crystal; symmetry; case; theory; remark; result
gadolinium vanadate; P4/nbm, No. 125; -; GGA-PBEsol; -; formation energy per atom -2.99 eV per atom
Cu2Au3Sn; Cmmm, No. 65; -; HSE; -; DOS within ~0.2 eV of EF 0.252 states/eV per atom
CaAsP; Pna2_1, No. 33; -; DD-RSH-CAM; -; calculated lowest direct band-gap energy E_dir 1.914 eV
ordered MoSSe0.5Te0.5; -; two-dimensional (2D) nanosheet, both in-plane lattice constants changed by +2.4%; HSE12s; doubtful; hole effective mass (harmonic mean over directions) 2.638 m0